Simulation summary

Crystal	Space group	Theory	Result
Ga1 Mg1 O4 V1	Imma	DFT (r2SCAN)	lattice constant a 5.819 Å; lattice constant b 5.881 Å; lattice constant c 8.400 Å; density 4.829 g/cm³; mean distance to the nearest neighbour 1.915 Å
Ca1 Ni1 Si2	P6₃/mmc	DFT (r2SCAN)	lattice constant a 3.857 Å; lattice constant c 10.69 Å; density 3.736 g/cm³; mean distance to the nearest neighbour 2.492 Å; shortest distance from Si to its first shell of neighbours 2.321 Å; longest distance from Si to its first shell of neighbours 2.583 Å